Task: estimate the PET-OMat-S (machine-learned potential) result for Ti6Mo3WAl2 [I4mm].
Answer: bulk modulus 139 GPa

Q: What does PET-OMAD-S (machine-learned potential) give for Mg3BN3 (magnesium boron nitride) [P4/mmm] (+1% [001] uniaxial strain) (remark: without LO-TO splitting)?
A: The highest optical phonon frequency at Γ is 1730 cm⁻¹.

Task: estimate the BLYP result for Ba2HgP2 [I4/mmm].
Answer: frequency of the lowest Γ-point optical mode (negative values denote imaginary frequencies) 38.03 cm⁻¹

Task: estimate the DFT (r2SCAN) result for Hg3MgSSe3 [Pm].
Answer: density 6.693 g cm⁻³, ⟨d_NN⟩ 2.582 Å, unit-cell edge length a 7.002 Å, length of lattice vector b 4.284 Å, lattice constant c 7.403 Å and β angle of the conventional unit cell 90.17 deg